According to r2SCAN meta-GGA, Zr diffusion along the Σ9 (221)[1-10] symmetric tilt grain boundary in fcc Cu (remark: this method missed its lab check; may depend on the cell's width) has a migration barrier of the pair of substitutional Zr and a vacancy on Cu sites (along [11-4]) of 1.89 eV and a migration barrier of the Zr interstitial or interstitialcy (along [1-10]) of 0.59 eV.